Calculated properties

Q: What does HSE give for an N vacancy with 2 H atoms added near the interface between Al2O3 and GaN(0001) (1.5 Å into the GaN from its (0001) gallium-face interface with Al2O3 (interface 1)) (remark: one site in one model; not checked against measurements)?
A: The binding energy (positive if bound) relative to 2 free H atoms (charge 0 before and after) is 4.10 eV, the binding energy (positive if bound) relative to 2 free H atoms (charge -1 before and after) is 4.21 eV and the binding energy (positive if bound) relative to 2 free H atoms (charge -2 before and after) is 4.50 eV.

Task: estimate the r²SCAN result for O vacancy with 2 added H atoms near the monoclinic HfO2(001)/amorphous SiO2 interface (at a depth of 0.2 Å in monoclinic HfO2 from interface 1) (remark: one site in one model; a lower electronic state wasn't relaxed; not checked against measurements).
Answer: binding energy (positive if bound) relative to 2 free H atoms (charge -2 before and after) 6.30 eV

Task: estimate the HSE result for an O vacancy with added 2 H near the interface of amorphous SiO2 on amorphous InGaZnO4 (5.6 Å into the amorphous SiO2 from interface 1) (remark: one site in one model; includes a wider rearrangement of the stack; an unsure charge correction; not checked against measurements).
Answer: binding energy (positive if bound) relative to 2 free H atoms (charge +2 before and after) 3.94 eV

Q: What does HISS give for an S vacancy with 2 H atoms added near the interface between amorphous HfO2 and monolayer MoS2 (1.5 Å inside the MoS2 monolayer, measured from interface 1) (remark: one site in one model; its depth differs with its charge; not checked against measurements)?
A: The binding energy (positive if bound) relative to 2 free H atoms (charge 0 before and after) is 6.69 eV and the binding energy (positive if bound) relative to 2 free H atoms (Fermi level at the CBM of monolayer MoS2) is 5.49 eV.

Task: estimate the HSE result for an O vacancy with 2 H atoms added near the interface of a HfO2/SiO2 gate stack on Si0.75Ge0.25(001) strained to Si (within the amorphous SiO2 network, 1.3 Å beyond interface 1, where the upper (001) surface of Si0.75Ge0.25 joins it) (remark: one site in one model; the passivant doesn't stay bonded at the defect; its depth differs with its charge; not checked against measurements).
Answer: binding energy (positive if bound) relative to 2 free H atoms (charge +1 before and after) 3.93 eV

Q: What does HISS give for a Si vacancy with added 2 H near the interface of SiO2 on the polar faces of 4H-SiC (0.7 Å deep in 4H-SiC, interface 1, Si-face (0001) 4H-SiC/SiO2) (remark: one site in one model; the defect moves or rebonds away from this site; includes a wider rearrangement of the stack; the passivant doesn't stay bonded at the defect; its depth differs with its charge; not checked against measurements)?
A: The binding energy (positive if bound) relative to 2 free H atoms (charge +2 before and after) is 2.81 eV and the binding energy (positive if bound) relative to 2 free H atoms (Fermi level at the VBM of 4H-SiC) is 5.00 eV.

Q: What does HSE give for an N vacancy with added 2 H near the interface of Al2O3 on Al0.25Ga0.75N(0001) (1.5 Å into the Al0.25Ga0.75N from interface 1, the Ga face, (0001), of Al0.25Ga0.75N against Al2O3) (remark: one site in one model; the defect moves or rebonds away from this site; includes a wider rearrangement of the stack; a lower state of another sort isn't counted; an unsure charge correction; the passivant doesn't stay bonded at the defect; its depth differs with its charge; not checked against measurements)?
A: The binding energy (positive if bound) relative to 2 free H atoms (Fermi level at the VBM of Al0.25Ga0.75N) is 7.33 eV.

Q: What does HISS give for an O vacancy with added 2 H near the interface of amorphous HfO2 on monolayer WS2 (1.1 Å into the amorphous HfO2 from interface 1) (remark: one site in one model; the defect moves or rebonds away from this site; a lower structure may be missing; not checked against measurements)?
A: The binding energy (positive if bound) relative to 2 free H atoms (charge +2 before and after) is 4.49 eV and the binding energy (positive if bound) relative to 2 free H atoms (Fermi level at the CBM of monolayer WS2) is 4.49 eV.

Q: What does HISS give for a Si vacancy containing 2 H atoms close to the interface between Si3N4 and the underlying Si(001) (located in Si, interface 1 at a distance of 1.2 Å) (remark: one site in one model; the defect moves or rebonds away from this site; includes a wider rearrangement of the stack; not checked against measurements)?
A: The binding energy (positive if bound) relative to 2 free H atoms (charge +2 before and after) is 6.69 eV and the binding energy (positive if bound) relative to 2 free H atoms (charge +1 before and after) is 7.06 eV.

Q: What does HSE give for an O vacancy with added 2 H near the interface of amorphous SiO2 on β-Ga2O3(-201) (1.0 Å into the β-Ga2O3 from interface 1) (remark: one site in one model; the passivant doesn't stay bonded at the defect; its depth differs with its charge; not checked against measurements)?
A: The binding energy (positive if bound) relative to 2 free H atoms (charge +2 before and after) is 7.09 eV and the binding energy (positive if bound) relative to 2 free H atoms (Fermi level at mid-gap of β-Ga2O3) is 7.09 eV.